DFT results

ZnAl2B6 in P6/mmm, ordering with P6/mmm symmetry, 42% of pairs unlike
functional: LDA
computed band gap Eg: 0.00 eV

TiPdNi2Ge2 in P4mm
functional: MN15-L
near-Fermi-level density of states (DOS, window half-width ≈ 0.2 eV): 0.658 states/eV per atom
spin polarisation in the vicinity of the Fermi level: -22.90 %
largest on-site spin moment: 0.549 μ_B

LaFeCN in P4/nmm
functional: PET-OMat-S (machine-learned potential)
minimum optical phonon frequency ω_min at the Γ point (imaginary modes negative): 97.35 cm⁻¹

Hf3TaSiGe in Ama2
functional: PET-OMat-S (machine-learned potential)
E_form: -0.62 eV atom⁻¹

CoSnF6 in I4/m, AFM stacking of FM (101) layers
functional: evGW0@r2SCAN
remark: doubtful: the cells may differ in a second way, such as a distortion that only some of them made, so their differences needn't come from the stated change
computed band gap Eg: 5.44 eV

C3H3IN2O3 in P21/m
functional: HSE06+D3(BJ)
remark: doubtful
directionally averaged hole effective mass (harmonic mean): 2.005 m₀

Ti2Al3Pt3 in R-3m
functional: HSE06
remark: doubtful: the average over energy may be far from the value at the Fermi level itself, and can even change the other way
near-Fermi-level density of states (DOS, window half-width ≈ 0.4 eV): 0.479 states/eV per atom

Ta2V4FeIr in Pm, -0.5% [010] uniaxial strain
functional: r²SCAN
volume per atom: 14.2 Å^3/atom